Calculated properties

Q: What does transition-state theory on rev-vdW-DF2//r2SCAN+rVV10 give for the reaction O-SiMe3* + O3 → O-SiMe2(OOOMe)* (oxidant's insertion; following O-H* + SiMe3(NMe2) → O-SiMe3* + HNMe2; the grafted Si is bonded to one O of the surface) on silanol-terminated SiO2(101) in the α-cristobalite structure, α_OH = 4.9 OH/nm² (single silanols only) (lateral cell area of 1.63 nm²) (remark: not checked against measurements; one determinant describes ozone poorly)?
A: The log10 of the rate of crossing the barrier in s⁻¹ (from the gas at 1 Torr, per free site, 100 °C) is -9.8, the log10 of the rate of crossing the barrier in s⁻¹ (from the gas at 1 Torr, per free site, 200 °C) is -7.4, the log10 of the rate of crossing the barrier in s⁻¹ (from the gas at 1 Torr, per free site, 300 °C) is -5.9, the log10 of the rate of crossing the barrier in s⁻¹ (from the gas at 1 Torr, per free site, 400 °C) is -4.8, the log10 of the rate constant of crossing the barrier in s⁻¹ (from the adsorbed state, 100 °C) is -2.8 and the log10 of the rate constant of crossing the barrier in s⁻¹ (from the adsorbed state, 200 °C) is 0.1.

Q: What does transition-state theory on HSE06-D3(BJ)//r2SCAN+rVV10 give for the etch step (*Ge)2(*GeH)SiH + HF(g) → (*Ge)2SiHF + *GeH2 (HF breaking the Si-Ge dimer bond) on 2×1-reconstructed Si0.5Ge0.5(100) surface, one H per dimer atom (initial first coordination shell of one Si: H at 1.49 Å and Ge at 2.38, 2.39, 2.44 Å, in-plane cell area 1.22 nm²) (remark: r2SCAN+rVV10 missed its lab check on barriers; one random arrangement of the alloy)?
A: The log10 of the rate of crossing the barrier in s⁻¹ (from the gas at 1 Torr, per free site, 25 °C) is -19.1, the log10 of the rate of crossing the barrier in s⁻¹ (from the gas at 1 Torr, per free site, 250 °C) is -9.4, the log10 of the rate of crossing the barrier in s⁻¹ (from the gas at 1 Torr, per free site, 600 °C) is -4.2, the log10 of the rate constant of crossing the barrier in s⁻¹ (from the adsorbed state, 25 °C) is -12.8 and the log10 of the rate constant of crossing the barrier in s⁻¹ (from the adsorbed state, 250 °C) is -2.1.

Q: What does transition-state theory on r2SCAN+rVV10 give for the reaction SiH3Cl(g) → SiH2Cl* + H* (dissociative adsorption) at the two atoms of one dimer (bare Si and bare Si) on H/Si(001)-(2×1), H-covered everywhere but the reaction site (lateral cell area of 2.36 nm²) (remark: this method missed its lab check on barriers)?
A: The log10 of the rate of crossing the barrier in s⁻¹ (from the gas at 1 Torr, per free site, 400 °C) is 3.9, the log10 of the rate of crossing the barrier in s⁻¹ (from the gas at 1 Torr, per free site, 600 °C) is 3.4, the log10 of the rate of crossing the barrier in s⁻¹ (from the gas at 1 Torr, per free site, 800 °C) is 3.1, the log10 of the rate of crossing the barrier in s⁻¹ (from the gas at 1 Torr, per free site, 1000 °C) is 3.0, the log10 of the rate constant of crossing the barrier in s⁻¹ (from the adsorbed state, 400 °C) is 11.8 and the log10 of the rate constant of crossing the barrier in s⁻¹ (from the adsorbed state, 600 °C) is 11.9.